DFT results

We ran the study of a defect (r2SCAN+rVV10, against HSE06's band edges) on H at an interstitial site in TeSe in P1, #1 and found that its ΔE_f of the defect at midgap under optimal growth conditions for its formation is 1.43 eV.